Computed values

According to r2SCAN, the Σ37 (610)[001] symmetric tilt grain boundary in fcc Rh has a d_min(Rh-Rh) of 2.30 Å.